r2SCAN+rVV10 gives the 2D heterostructure PbI₂/CdI₂ an interlayer binding energy of 8.55 meV/Å², an interlayer distance d of 3.83 Å and an interface dipole of 0.00864 eV.
r2SCAN+rVV10 predicts that GaTe on PtSe2 has an interlayer binding energy of 12.9 meV/Å², an interlayer distance d of 3.67 Å and an interface dipole of -0.125 eV.
r2SCAN+rVV10 predicts that MoS2 on CdPSe3 has an interlayer binding energy of 15.1 meV/Å², an interlayer distance d of 3.48 Å and an interface dipole of 0.0835 eV.
r2SCAN+rVV10 gives the 2D heterostructure CdBr₂/HfSe₂ an interlayer binding energy of 11.1 meV/Å², an interlayer distance d of 3.52 Å and an interface dipole of -0.0552 eV.
r2SCAN+rVV10 predicts that ZrSSe on HfS2 has an interlayer binding energy of 13.8 meV/Å², an interlayer distance d of 3.35 Å and an interface dipole of 0.0172 eV.
r2SCAN+rVV10 predicts that MgI2 on MoTe2 has an interlayer binding energy of 12.0 meV/Å², an interlayer distance d of 3.90 Å and an interface dipole of -0.104 eV.
r2SCAN+rVV10 predicts that the 2D heterostructure MoSeTe/MoTe₂ has an interlayer binding energy of 17.1 meV/Å², an interlayer distance d of 3.92 Å and an interface dipole of -0.0443 eV.
r2SCAN+rVV10 gives the 2D heterostructure ZrNI/ZrSe₂ an interlayer binding energy of 14.3 meV/Å², an interlayer distance d of 3.60 Å and an interface dipole of -0.125 eV.
r2SCAN+rVV10 predicts that the 2D heterostructure ZrS₂/MoₓW₁₋ₓSe₂ (x = 0.5) has an interlayer binding energy of 15.7 meV/Å², an interlayer distance d of 3.41 Å and an interface dipole of 0.114 eV.
r2SCAN+rVV10 predicts that the 2D heterostructure MoSTe/MoTe₂ has an interlayer binding energy of 17.4 meV/Å², an interlayer distance d of 3.94 Å and an interface dipole of -0.0551 eV.
r2SCAN+rVV10 gives the 2D heterostructure CF/SnSe₂ an interlayer binding energy of 12.2 meV/Å², an interlayer distance d of 3.10 Å and an interface dipole of -0.0733 eV.
r2SCAN+rVV10 predicts that the 2D heterostructure In2Se3-oct/WS₂ has an interlayer binding energy of 15.5 meV/Å², an interlayer distance d of 3.44 Å and an interface dipole of 0.141 eV.